Compound & Space group & Case & Theory & Remark & Result \\
\hline
CuGa$_2$AsS$_2$ & I$\bar{4}$m2 & As-on-S antisite ($\mathrm{As_{S}}$) & HSE06 & - & acceptor ionization energy (−1/0) 0.83 eV; (−1/0) charge transition level below the CBM 0.33 eV \\
ilmenite-type MgSnO$_3$ & - & Gd at the Mg position ($\mathrm{Gd_{Mg}}$) & r²SCAN with HSE06 band edges & further charges may be stable; 4f levels left out & (0/+1) charge transition level above the VBM 4.47 eV; donor ionization energy (0/+1) 0.04 eV \\